Calculated properties

formula	space group	theory	valence-band separation E<sub>v1</sub> − E<sub>v2</sub> [eV]
At1 Cl4 Tl5	C2/m	r²SCAN+rVV10	0.36
CsNaHg2Br6	R-3	r²SCAN+rVV10	0.00
K2Bi2SnSe6	P-31m	r²SCAN+rVV10	0.33
Cu1 Se6 Y3	P2<sub>1</sub>/m	r2SCAN meta-GGA	0.00
C<sub>9</sub>H<sub>11</sub>N<sub>3</sub>O<sub>2</sub>S	Cc	r²SCAN+rVV10	0.00
Cd1 Ga1 Sb1 Se1	R3m	r²SCAN+rVV10	0.00
tetragonal NaTaO<sub>3</sub>	-	r2SCAN meta-GGA	0.00
C<sub>18</sub>H<sub>18</sub>O<sub>5</sub>	C2	r²SCAN+rVV10	0.00
LaNbO4	I41/a	r2SCAN meta-GGA	0.00
Cs2CdSnO4	I-4	r2SCAN meta-GGA	0.13
ZnSn(SO4)3	R3c	r2SCAN meta-GGA	0.00
F9 Pb1 Tl3 Zn2	P-3m1	r2SCAN meta-GGA	0.43
Cs1 F5 Sb1 Tl1	Cmcm	r2SCAN meta-GGA	0.00
C<sub>9</sub>H<sub>11</sub>Cl<sub>3</sub>N<sub>2</sub>O<sub>5</sub>	P-1	r²SCAN+rVV10	0.22
Li6 Na1 O6 Sb1	R-3m	r2SCAN meta-GGA	0.37
Cs3 Er2 Pr1 Te6	C2/m	r²SCAN+rVV10	0.00
alpha-Zn3P2	P42/nmc	r2SCAN meta-GGA	0.00
C3 Sr3 Te1	P-6m2	r2SCAN meta-GGA	0.00
CdSe2O5	C2/c	r2SCAN meta-GGA	0.01
Ba3Y(BO3)3	R-3	r2SCAN meta-GGA	0.00
adamite-type Zn<sub>2</sub>(PO<sub>4</sub>)(OH)	-	r2SCAN meta-GGA	0.00
In2 Se4 Zn1	R3m	r²SCAN+rVV10	0.00
Li2MgHfS4	I-4m2	r2SCAN meta-GGA	0.09
K6 Sb3 Tl2	C2/c	r²SCAN+rVV10	0.00
Ba1 Na2 O6 Se2	P-1	r2SCAN meta-GGA	0.05
H3 Rb1 Sn1	Pnma	r2SCAN meta-GGA	0.00
As4 Si1 Sn1 Zn2	I-42m	r2SCAN meta-GGA	0.00
Mg1 Mo1 N4 Zn2	I-42m	r2SCAN meta-GGA	0.00
Cl3 I4 Sc3 Se1	P3m1	r²SCAN+rVV10	0.00
AgMgAsO4	I-4	r2SCAN meta-GGA	0.44
Cs1 K2 Np1 O5	Immm	r2SCAN meta-GGA	0.01
Rb2 S1 Se1 Zn1	P2<sub>1</sub>/m	r²SCAN+rVV10	0.01